4H-SiC (P63mc), Ge on Si's site next to a vacancy of C, 4H polytype, charge -1, spin 1/2, on the hexagonal site of C and the hexagonal site of Si, about C1 symmetry, nucleus: Si with 3 C at 1.88 to 1.91 Å, with the most spin by HSE (remark: the isotropic part lacks core polarization) -> isotropic ²⁹Si hyperfine coupling a -441 MHz, axial ²⁹Si hyperfine coupling b (A∥ = a + 2b) -45.5 MHz
diamond cubic silicon, zinc-hydrogen pair (Zn_Si–H_i), charge 0, spin 1/2, about C1 symmetry, nucleus: Si with 4 Si at 2.35 to 2.36 Å, 3.76 Å from the atom with the most spin by DD-PBE0 on HSE06 geometries (remark: probably depends on the cell's size; the isotropic part lacks core polarization) -> isotropic ²⁹Si hyperfine coupling a -6.35 MHz, axial ²⁹Si hyperfine coupling b (A∥ = a + 2b) -3.44 MHz
beta-Si3N4 (P63/m), interstitial Fe, charge -2, spin 1, about Cs symmetry, nucleus: Si with 4 N at 1.80 to 1.82 Å and 1 Fe at 2.42 Å, 2.42 Å from the atom with the most spin by HSE (remark: the isotropic part lacks core polarization) -> isotropic ²⁹Si hyperfine coupling a 52.1 MHz, axial ²⁹Si hyperfine coupling b (A∥ = a + 2b) 2.81 MHz
low quartz (silica), tin-oxygen pair (Sn_Si–O_i), charge +1, spin 1/2, about C1 symmetry, nucleus: Si with 4 O at 1.60 to 1.62 Å, 4.33 Å from the atom with the most spin by DD-PBE0 on HSE06 geometries (remark: the isotropic part lacks core polarization) -> isotropic ²⁹Si hyperfine coupling a 0.82 MHz, axial ²⁹Si hyperfine coupling b (A∥ = a + 2b) -0.18 MHz
disilicon dinitride oxide (Cmc2_1), interstitial hydrogen atom, charge 0, spin 1/2, about Cs symmetry, nucleus: Si with 1 O at 1.62 Å and 3 N at 1.72 to 1.73 Å, 2.87 Å from the atom with the most spin, mean of 2 alike by DD-PBE0 on HSE06 geometries (remark: this charge is never the stable one; the isotropic part lacks core polarization) -> isotropic ²⁹Si hyperfine coupling a -1.31 MHz, axial ²⁹Si hyperfine coupling b (A∥ = a + 2b) -0.53 MHz